Relaxed structures from a DFT study of the reaction PH2* → PH* + H* (decomposition of an adsorbed fragment; the group's H moves to a surface Si atom that is two bonds from its site) at the two atoms of one dimer (Si-PH2 and Si-H) on otherwise clean Si(001)-2×1, with one C atom in the nearest like top site that isn't bonded to the site

They can include metastable forms and reference structures, such as a clean host or a free molecule. Learned potentials proposed many of the starting structures, and made any amorphous part.

A slab (CH35PSi111), relaxed in r2SCAN+rVV10 with the first 64 atoms held:
148
Lattice="15.3748 0 0 0 15.3748 0 0 0 25" pbc="T T F"
H 1.922 0.789 6
H 5.766 0.789 6
H 9.609 0.789 6
H 13.453 0.789 6
H 1.922 3.055 6
H 5.766 3.055 6
H 9.609 3.055 6
H 13.453 3.055 6
H 1.922 4.633 6
H 5.766 4.633 6
H 9.609 4.633 6
H 13.453 4.633 6
H 1.922 6.899 6
H 5.766 6.899 6
H 9.609 6.899 6
H 13.453 6.899 6
H 1.922 8.476 6
H 5.766 8.476 6
H 9.609 8.476 6
H 13.453 8.476 6
H 1.922 10.742 6
H 5.766 10.742 6
H 9.609 10.742 6
H 13.453 10.742 6
H 1.922 12.32 6
H 5.766 12.32 6
H 9.609 12.32 6
H 13.453 12.32 6
H 1.922 14.586 6
H 5.766 14.586 6
H 9.609 14.586 6
H 13.453 14.586 6
Si 1.922 1.922 6.968
Si 5.766 1.922 6.968
Si 9.609 1.922 6.968
Si 13.453 1.922 6.968
Si 1.922 5.766 6.968
Si 5.766 5.766 6.968
Si 9.609 5.766 6.968
Si 13.453 5.766 6.968
Si 1.922 9.609 6.968
Si 5.766 9.609 6.968
Si 9.609 9.609 6.968
Si 13.453 9.609 6.968
Si 1.922 13.453 6.968
Si 5.766 13.453 6.968
Si 9.609 13.453 6.968
Si 13.453 13.453 6.968
Si 0 1.922 8.327
Si 3.844 1.922 8.327
Si 7.687 1.922 8.327
Si 11.531 1.922 8.327
Si 0 5.766 8.327
Si 3.844 5.766 8.327
Si 7.687 5.766 8.327
Si 11.531 5.766 8.327
Si 0 9.609 8.327
Si 3.844 9.609 8.327
Si 7.687 9.609 8.327
Si 11.531 9.609 8.327
Si 0 13.453 8.327
Si 3.844 13.453 8.327
Si 7.687 13.453 8.327
Si 11.531 13.453 8.327
Si 11.602 3.825 9.64
Si 3.915 0.012 9.702
Si 7.656 0.004 9.69
Si 11.566 0.009 9.706
Si 15.339 0.005 9.7
Si 3.847 3.837 9.665
Si 7.629 3.843 9.662
Si 15.33 3.84 9.674
Si 3.906 7.69 9.679
Si 7.658 7.693 9.668
Si 11.608 7.701 9.667
Si 15.36 7.687 9.69
Si 3.87 11.529 9.7
Si 7.636 11.526 9.706
Si 11.514 11.521 9.717
Si 15.301 11.532 9.686
Si 9.631 3.782 10.834
Si 1.945 0.005 10.943
Si 1.898 3.845 10.945
Si 1.957 7.688 10.944
Si 9.637 7.742 10.883
Si 1.886 11.535 10.939
Si 9.597 0 10.975
Si 9.555 11.492 11.037
Si 5.721 3.833 11.091
Si 13.453 3.829 11.122
Si 5.792 7.696 11.133
Si 13.479 7.683 11.148
Si 5.811 0.041 11.187
Si 13.452 0.019 11.174
Si 5.754 11.529 11.174
Si 13.409 11.534 11.154
Si 9.779 5.749 11.999
Si 1.919 1.925 12.275
Si 9.587 1.946 12.272
Si 1.96 5.767 12.273
Si 1.91 9.613 12.265
Si 1.909 13.457 12.269
Si 9.579 13.458 12.311
Si 9.541 9.54 12.377
Si 5.786 5.733 12.473
Si 13.497 5.736 12.526
Si 5.804 2.006 12.604
Si 13.411 1.956 12.591
Si 5.768 9.588 12.589
Si 13.444 9.603 12.561
Si 5.761 13.475 12.57
Si 13.428 13.459 12.572
Si 7.977 5.587 13.363
Si 11.419 5.734 13.668
Si 3.743 1.835 13.804
Si 0.096 2.045 13.812
Si 11.331 1.951 13.825
Si 0.136 5.652 13.799
Si 3.79 5.868 13.808
Si 3.722 9.504 13.799
Si 11.416 9.528 13.831
Si 0.101 9.716 13.809
Si 0.094 13.354 13.808
Si 7.778 13.465 13.838
Si 3.724 13.571 13.805
Si 11.393 13.575 13.831
Si 7.848 2.367 13.889
Si 7.745 9.49 13.948
Si 0.98 0.013 14.539
Si 2.864 3.858 14.546
Si 1.001 7.686 14.534
Si 2.844 11.537 14.537
Si 8.654 0.216 14.608
C 8.459 4.124 14.582
Si 10.512 11.542 14.572
Si 10.414 3.927 14.799
Si 8.39 7.287 14.913
Si 10.769 7.562 14.972
Si 8.309 11.513 15.141
Si 10.869 0.075 15.2
Si 3.208 0.015 15.258
Si 0.641 3.853 15.277
Si 3.228 7.686 15.255
Si 0.621 11.536 15.263
P 7.696 5.195 15.99
H 10.66 3.979 16.269
H 11.316 7.478 16.356
H 8.698 5.069 16.997

A slab (CH35PSi111), relaxed in r2SCAN+rVV10 with the first 64 atoms held:
148
Lattice="15.3748 0 0 0 15.3748 0 0 0 25" pbc="T T F"
H 1.922 0.789 6
H 5.766 0.789 6
H 9.609 0.789 6
H 13.453 0.789 6
H 1.922 3.055 6
H 5.766 3.055 6
H 9.609 3.055 6
H 13.453 3.055 6
H 1.922 4.633 6
H 5.766 4.633 6
H 9.609 4.633 6
H 13.453 4.633 6
H 1.922 6.899 6
H 5.766 6.899 6
H 9.609 6.899 6
H 13.453 6.899 6
H 1.922 8.476 6
H 5.766 8.476 6
H 9.609 8.476 6
H 13.453 8.476 6
H 1.922 10.742 6
H 5.766 10.742 6
H 9.609 10.742 6
H 13.453 10.742 6
H 1.922 12.32 6
H 5.766 12.32 6
H 9.609 12.32 6
H 13.453 12.32 6
H 1.922 14.586 6
H 5.766 14.586 6
H 9.609 14.586 6
H 13.453 14.586 6
Si 1.922 1.922 6.968
Si 5.766 1.922 6.968
Si 9.609 1.922 6.968
Si 13.453 1.922 6.968
Si 1.922 5.766 6.968
Si 5.766 5.766 6.968
Si 9.609 5.766 6.968
Si 13.453 5.766 6.968
Si 1.922 9.609 6.968
Si 5.766 9.609 6.968
Si 9.609 9.609 6.968
Si 13.453 9.609 6.968
Si 1.922 13.453 6.968
Si 5.766 13.453 6.968
Si 9.609 13.453 6.968
Si 13.453 13.453 6.968
Si 0 1.922 8.327
Si 3.844 1.922 8.327
Si 7.687 1.922 8.327
Si 11.531 1.922 8.327
Si 0 5.766 8.327
Si 3.844 5.766 8.327
Si 7.687 5.766 8.327
Si 11.531 5.766 8.327
Si 0 9.609 8.327
Si 3.844 9.609 8.327
Si 7.687 9.609 8.327
Si 11.531 9.609 8.327
Si 0 13.453 8.327
Si 3.844 13.453 8.327
Si 7.687 13.453 8.327
Si 11.531 13.453 8.327
Si 11.6 3.825 9.641
Si 3.914 0.012 9.701
Si 7.656 0.003 9.689
Si 11.568 0.009 9.704
Si 15.339 0.005 9.7
Si 3.849 3.838 9.666
Si 7.629 3.843 9.662
Si 15.329 3.84 9.674
Si 3.907 7.689 9.68
Si 7.657 7.694 9.667
Si 11.607 7.701 9.667
Si 15.359 7.687 9.69
Si 3.869 11.529 9.699
Si 7.636 11.526 9.706
Si 11.515 11.522 9.716
Si 15.301 11.531 9.687
Si 9.63 3.783 10.836
Si 1.945 0.004 10.943
Si 1.898 3.844 10.944
Si 1.957 7.688 10.943
Si 9.635 7.742 10.882
Si 1.886 11.535 10.94
Si 9.557 11.494 11.035
Si 9.598 15.371 10.971
Si 5.724 3.837 11.094
Si 13.452 3.829 11.123
Si 5.794 7.694 11.135
Si 13.479 7.682 11.147
Si 5.811 0.042 11.185
Si 13.452 0.018 11.175
Si 5.754 11.531 11.173
Si 13.409 11.533 11.155
Si 9.762 5.751 12
Si 1.919 1.924 12.274
Si 9.591 1.941 12.266
Si 1.955 5.766 12.272
Si 1.91 9.612 12.266
Si 1.91 13.456 12.269
Si 9.581 13.457 12.31
Si 9.544 9.541 12.372
Si 5.79 5.735 12.482
Si 13.491 5.736 12.526
Si 5.805 2.006 12.603
Si 13.412 1.956 12.591
Si 5.767 9.59 12.586
Si 13.442 9.6 12.563
Si 5.761 13.476 12.568
Si 13.429 13.458 12.572
Si 7.976 5.587 13.395
Si 11.412 5.735 13.66
Si 3.744 1.835 13.805
Si 11.33 1.94 13.823
Si 0.096 2.043 13.812
Si 0.132 5.652 13.8
Si 3.785 5.869 13.804
Si 3.723 9.504 13.799
Si 11.413 9.522 13.831
Si 0.102 9.716 13.811
Si 0.096 13.352 13.809
Si 7.778 13.47 13.835
Si 3.725 13.572 13.806
Si 11.394 13.573 13.831
Si 7.854 2.361 13.881
Si 7.747 9.497 13.938
Si 0.982 0.011 14.54
Si 2.861 3.857 14.543
Si 1 7.686 14.536
Si 2.848 11.538 14.539
Si 8.66 0.215 14.609
C 8.459 4.11 14.564
Si 10.514 11.539 14.57
Si 10.42 3.918 14.791
Si 8.388 7.306 14.913
Si 10.765 7.558 14.976
Si 8.309 11.516 15.131
Si 10.874 0.07 15.206
Si 3.209 0.015 15.26
Si 0.64 3.852 15.275
Si 3.227 7.686 15.256
Si 0.624 11.536 15.265
H 6.498 5.227 15.765
P 7.888 5.141 16.101
H 10.649 3.999 16.263
H 11.327 7.474 16.355

A slab (CH35PSi111), relaxed in r2SCAN+rVV10 with the first 64 atoms held:
148
Lattice="15.3748 0 0 0 15.3748 0 0 0 25" pbc="T T F"
H 1.922 0.789 6
H 5.766 0.789 6
H 9.609 0.789 6
H 13.453 0.789 6
H 1.922 3.055 6
H 5.766 3.055 6
H 9.609 3.055 6
H 13.453 3.055 6
H 1.922 4.633 6
H 5.766 4.633 6
H 9.609 4.633 6
H 13.453 4.633 6
H 1.922 6.899 6
H 5.766 6.899 6
H 9.609 6.899 6
H 13.453 6.899 6
H 1.922 8.476 6
H 5.766 8.476 6
H 9.609 8.476 6
H 13.453 8.476 6
H 1.922 10.742 6
H 5.766 10.742 6
H 9.609 10.742 6
H 13.453 10.742 6
H 1.922 12.32 6
H 5.766 12.32 6
H 9.609 12.32 6
H 13.453 12.32 6
H 1.922 14.586 6
H 5.766 14.586 6
H 9.609 14.586 6
H 13.453 14.586 6
Si 1.922 1.922 6.968
Si 5.766 1.922 6.968
Si 9.609 1.922 6.968
Si 13.453 1.922 6.968
Si 1.922 5.766 6.968
Si 5.766 5.766 6.968
Si 9.609 5.766 6.968
Si 13.453 5.766 6.968
Si 1.922 9.609 6.968
Si 5.766 9.609 6.968
Si 9.609 9.609 6.968
Si 13.453 9.609 6.968
Si 1.922 13.453 6.968
Si 5.766 13.453 6.968
Si 9.609 13.453 6.968
Si 13.453 13.453 6.968
Si 0 1.922 8.327
Si 3.844 1.922 8.327
Si 7.687 1.922 8.327
Si 11.531 1.922 8.327
Si 0 5.766 8.327
Si 3.844 5.766 8.327
Si 7.687 5.766 8.327
Si 11.531 5.766 8.327
Si 0 9.609 8.327
Si 3.844 9.609 8.327
Si 7.687 9.609 8.327
Si 11.531 9.609 8.327
Si 0 13.453 8.327
Si 3.844 13.453 8.327
Si 7.687 13.453 8.327
Si 11.531 13.453 8.327
Si 3.916 0.004 9.703
Si 15.338 0.002 9.7
Si 3.858 3.847 9.688
Si 15.305 3.844 9.685
Si 7.631 3.85 9.688
Si 11.534 3.851 9.689
Si 3.907 7.673 9.677
Si 7.657 7.685 9.667
Si 11.622 7.675 9.657
Si 15.364 7.682 9.689
Si 3.861 11.538 9.679
Si 7.635 11.534 9.677
Si 11.571 11.547 9.669
Si 15.322 11.535 9.678
Si 7.658 15.369 9.693
Si 11.562 15.363 9.71
Si 1.945 0.004 10.942
Si 1.885 3.843 10.942
Si 1.96 7.683 10.944
Si 9.653 7.684 10.856
Si 1.898 11.533 10.941
Si 9.607 11.574 10.909
Si 9.576 3.875 10.967
Si 9.596 15.303 10.988
Si 13.413 3.841 11.144
Si 5.739 3.859 11.144
Si 5.788 7.643 11.133
Si 13.485 7.676 11.144
Si 13.442 11.545 11.133
Si 5.741 11.551 11.122
Si 5.812 0.016 11.19
Si 13.45 0.001 11.176
Si 9.728 9.61 12.088
Si 9.59 1.895 12.225
Si 1.915 1.924 12.275
Si 1.921 5.763 12.273
Si 9.571 5.845 12.262
Si 1.946 9.609 12.267
Si 1.91 13.455 12.267
Si 9.565 13.396 12.367
Si 5.743 9.597 12.455
Si 13.495 9.614 12.517
Si 13.418 1.941 12.584
Si 5.792 1.976 12.59
Si 5.806 5.742 12.609
Si 13.442 5.752 12.566
Si 5.771 13.444 12.585
Si 13.421 13.445 12.584
Si 7.874 9.535 13.423
Si 11.446 9.617 13.691
Si 3.737 1.83 13.81
Si 11.346 1.839 13.813
Si 0.093 2.032 13.813
Si 7.858 2.231 13.811
Si 0.104 5.654 13.814
Si 11.377 5.843 13.788
Si 3.742 5.866 13.806
Si 3.769 9.502 13.8
Si 0.128 9.716 13.793
Si 0.097 13.342 13.807
Si 3.726 13.566 13.798
Si 7.867 5.613 13.896
Si 7.747 13.34 13.947
Si 11.377 13.464 13.854
C 8.525 3.902 14.379
Si 10.326 3.861 14.446
Si 0.981 0 14.54
Si 0.998 7.684 14.536
Si 2.866 11.529 14.531
Si 8.633 0.095 14.617
Si 2.841 3.849 14.552
Si 10.775 7.775 14.976
Si 8.384 7.856 14.977
Si 8.424 11.185 14.977
Si 10.811 11.466 14.983
Si 10.849 15.361 15.184
Si 3.208 0.006 15.258
Si 0.618 3.842 15.277
Si 3.226 7.687 15.256
Si 0.643 11.525 15.258
H 6.476 9.557 16.282
H 11.344 7.801 16.355
H 11.341 11.37 16.375
P 7.86 9.545 16.639

A slab (CH35PSi111), relaxed in r2SCAN+rVV10 with the first 64 atoms held:
148
Lattice="15.3748 0 0 0 15.3748 0 0 0 25" pbc="T T F"
H 1.922 0.789 6
H 5.766 0.789 6
H 9.609 0.789 6
H 13.453 0.789 6
H 1.922 3.055 6
H 5.766 3.055 6
H 9.609 3.055 6
H 13.453 3.055 6
H 1.922 4.633 6
H 5.766 4.633 6
H 9.609 4.633 6
H 13.453 4.633 6
H 1.922 6.899 6
H 5.766 6.899 6
H 9.609 6.899 6
H 13.453 6.899 6
H 1.922 8.476 6
H 5.766 8.476 6
H 9.609 8.476 6
H 13.453 8.476 6
H 1.922 10.742 6
H 5.766 10.742 6
H 9.609 10.742 6
H 13.453 10.742 6
H 1.922 12.32 6
H 5.766 12.32 6
H 9.609 12.32 6
H 13.453 12.32 6
H 1.922 14.586 6
H 5.766 14.586 6
H 9.609 14.586 6
H 13.453 14.586 6
Si 1.922 1.922 6.968
Si 5.766 1.922 6.968
Si 9.609 1.922 6.968
Si 13.453 1.922 6.968
Si 1.922 5.766 6.968
Si 5.766 5.766 6.968
Si 9.609 5.766 6.968
Si 13.453 5.766 6.968
Si 1.922 9.609 6.968
Si 5.766 9.609 6.968
Si 9.609 9.609 6.968
Si 13.453 9.609 6.968
Si 1.922 13.453 6.968
Si 5.766 13.453 6.968
Si 9.609 13.453 6.968
Si 13.453 13.453 6.968
Si 0 1.922 8.327
Si 3.844 1.922 8.327
Si 7.687 1.922 8.327
Si 11.531 1.922 8.327
Si 0 5.766 8.327
Si 3.844 5.766 8.327
Si 7.687 5.766 8.327
Si 11.531 5.766 8.327
Si 0 9.609 8.327
Si 3.844 9.609 8.327
Si 7.687 9.609 8.327
Si 11.531 9.609 8.327
Si 0 13.453 8.327
Si 3.844 13.453 8.327
Si 7.687 13.453 8.327
Si 11.531 13.453 8.327
Si 3.916 0.004 9.703
Si 15.338 0.002 9.7
Si 3.859 3.847 9.688
Si 15.306 3.843 9.684
Si 7.63 3.85 9.688
Si 11.533 3.851 9.69
Si 3.905 7.673 9.676
Si 7.658 7.686 9.668
Si 11.621 7.676 9.658
Si 15.365 7.682 9.689
Si 3.86 11.539 9.677
Si 7.635 11.534 9.678
Si 11.57 11.547 9.67
Si 15.322 11.535 9.677
Si 7.658 15.369 9.694
Si 11.562 15.362 9.71
Si 1.945 0.004 10.943
Si 1.886 3.842 10.941
Si 1.96 7.683 10.945
Si 9.653 7.686 10.861
Si 1.898 11.531 10.941
Si 9.607 11.573 10.913
Si 9.576 3.878 10.967
Si 9.596 15.303 10.99
Si 13.414 3.84 11.142
Si 5.739 3.859 11.145
Si 5.786 7.642 11.13
Si 13.486 7.675 11.143
Si 13.443 11.545 11.131
Si 5.739 11.553 11.119
Si 5.812 0.016 11.19
Si 13.451 0.002 11.175
Si 9.733 9.611 12.098
Si 9.59 1.897 12.225
Si 1.915 1.924 12.274
Si 1.921 5.761 12.272
Si 9.57 5.846 12.266
Si 1.95 9.608 12.269
Si 1.911 13.454 12.267
Si 5.736 9.597 12.448
Si 9.565 13.397 12.371
Si 13.501 9.614 12.514
Si 13.418 1.941 12.583
Si 5.792 1.976 12.59
Si 5.806 5.742 12.608
Si 13.444 5.75 12.563
Si 5.771 13.444 12.585
Si 13.424 13.445 12.582
Si 7.865 9.535 13.415
Si 11.456 9.617 13.695
Si 3.737 1.831 13.809
Si 11.346 1.842 13.813
Si 0.093 2.031 13.813
Si 7.859 2.232 13.81
Si 0.104 5.652 13.813
Si 11.382 5.84 13.788
Si 3.742 5.866 13.806
Si 3.771 9.502 13.805
Si 0.131 9.716 13.793
Si 0.099 13.34 13.807
Si 3.726 13.566 13.798
Si 7.864 5.618 13.902
Si 11.383 13.467 13.853
Si 7.744 13.333 13.952
C 8.525 3.904 14.381
Si 10.325 3.862 14.449
Si 0.98 -0.001 14.539
Si 1.001 7.682 14.532
Si 2.869 11.528 14.535
Si 8.634 0.091 14.613
Si 2.84 3.85 14.551
Si 10.788 7.772 14.976
Si 8.397 7.858 14.974
Si 8.44 11.179 14.98
Si 10.827 11.469 14.984
Si 10.849 15.363 15.182
Si 3.207 0.006 15.257
Si 0.617 3.841 15.278
Si 3.226 7.687 15.256
Si 0.643 11.524 15.26
H 11.346 7.796 16.359
P 7.594 9.549 16.436
H 11.348 11.377 16.379
H 8.476 9.549 17.555
